Simulation summary

Calculations on the third intermediate in the aqueous cleavage of the Si-N bond of Si(NH2)(OH)2-NH2 (a cluster model of silicon nitride) by HF with H3O⁺ (3 further explicit waters, etchant at 1 mol/L, its parts already together, associative path; at this point: adduct) with ωB97M-V/SMD//B3LYP-D4 yield a WBI(Si–N_leaving) of 0.45, an IAO-derived charge of the silicon center of 1.86 e, an IAO charge on the leaving N of -0.76 e and a Wiberg bond order of the new Si–F bond of 0.52.
With r2SCAN with half a core hole, we obtain for an O atom (neighbours Zn at 1.98 Å (which has 4 O), In at 2.08 Å (5 O), In at 2.12 Å (5 O)) in amorphous In-Ga-Zn oxide (In:Ga:Zn = 5:1:3) (defect-free, quenched sample 4, 1 eV broadening, energy scale calibrated to ZnO's measured peak) (remark: such values missed their lab check; a learned potential made the glass) an oxygen K-edge XAS onset (0.25 Mb cross-section threshold) of 530.79 eV, a spectral centroid E_c of the oxygen K-edge absorption in the range 528 to 548 eV of 538.21 eV, an O K-edge XAS peak position (1st of 4 peaks) of 533.1 eV, a photon energy of O K-edge absorption peak 2 of 4 of 535.4 eV, a hν at O K-edge XAS peak 3 of 4 of 538.5 eV and a X-ray absorption peak energy E_p (O K edge, 4th of 4 peaks) of 544.1 eV.
Calculations on the As-F pair (As(Ge)–F(O)) in rutile GeO2 [No. 136] (charge 0, atom: As with 5 O at 1.85 to 2.12 Å and 1 F at 2.31 Å, part of the defect) with r2SCAN ΔSCF (remark: such values missed their lab check) yield an As 3d core-level shift with respect to As_Ge in the +1 charge state of -2.28 eV, an initial-state As 3d binding-energy shift with respect to the As_Ge defect with charge +1 of -2.74 eV and a final-state component of the As 3d CLS (vs. As_Ge with q = +1) of 0.46 eV.
With CCSD(T)//ωB97X-D3(BJ), we obtain for the gas-phase dissociative electron attachment e⁻ + Si(O)Me → SiMe + O⁻ (remark: not checked against measurements) a thermochemical threshold at 0 K of 4.67 eV.
With HSE06-D3(BJ)//r2SCAN+rVV10 with a ωB97M-V cluster correction, we obtain for the reaction BH3(g) → BH2* + H* (dissociative adsorption; BH2 goes to the Sn atom and H to the Ge atom) at the two atoms of one dimer (bare Ge and bare Sn) on otherwise H-covered Ge(001)-2×1 (2.56 nm² cell) (remark: r2SCAN+rVV10 missed its lab check on barriers) a forward reaction barrier from the adsorbed state of 0.15 eV, an E_TS relative to separated reactants of -0.93 eV and a reverse barrier of 0.39 eV.
With r2SCAN, we obtain for an O atom (bonded to 3 Ga; 3.86 Å from the defect) at interstitial H (charge -1; as a hydroxyl; nearest metals Ga at 2.4 Å, Ga at 2.7 Å, Ga at 2.8 Å, Ga at 2.9 Å and Ga at 3.1 Å) in amorphous Ga2O3 (remark: not checked against measurements; a learned potential made the glass; metals trap two of the electrons, and in HSE06 such forms are almost never as stable as charge +1; without the cell's charged background, about 0.2 eV higher per unit of positive charge; with the core hole its sign may differ) an initial-state contribution to the O 1s binding energy shift from the average over O atoms in the defect-free film of -0.29 eV and an O 1s binding energy shift without final-state effects, relative to the same atom in the absence of the defect of 0.03 eV.
Calculations on the Al-decorated Σ7(321)/[-111] STGB in fcc-Rh (sitting substitutionally on Rh positions, solute excess counted as 3.7 solute atoms per nm²) with PBEsol + Landauer transport (remark: the same calculation in r2SCAN missed its lab check on pure metals' clean boundaries; the solute changed the boundary's structure; may not be converged) yield a segregation-induced change in GB specific resistance of -0.006 fΩ m², an areal resistance of 0.501 fΩ m², a mean electron reflection probability of 53.5 % and an area-normalised Landauer conductance, G/A of 1.068 ×10¹⁵ S/m².
Calculations on the reaction [C2H3O2]* + TiCl4 → Cl* + [C2H3O2]TiCl3 at a full inhibitor layer of acetic acid (bound by AcOH + NH2* → C2H3O2* + NH3; 4.3 per nm²), less one molecule per cell, on NH2/NH-terminated amorphous Si3N4 (4.3 NH2/nm², 4.3 NH/nm²) (supercell area of 1.16 nm²) with r2SCAN+rVV10 (remark: one patch of a glass that a learned potential made; the slab has a lower form) yield a Ti–O distance between the reacting atoms in the transition state of 2.08 Å, a Cl–Si distance between the reacting atoms in the transition state of 2.31 Å, a Ti–Cl distance between the reacting atoms in the transition state of 2.50 Å and an O–Si distance between the reacting atoms in the transition state of 2.10 Å.